Computed values

At the r²SCAN level, nickel on the aluminum site (Ni_Al) in α-Al2O3 [R-3c, rhombohedral] (q = -1, spin state 2S = 2) shows a shortest Ni–O distance around Ni (×3) of 1.97 Å, a Ni–O stretching force constant for the 3 nearest O neighbors of 6.9 eV/Å², a distance from Ni to each of its 4th through 6th closest O neighbors of 2.07 Å and a Ni–O stretching force constant for the 4th to 6th nearest O atoms of 3.2 eV/Å².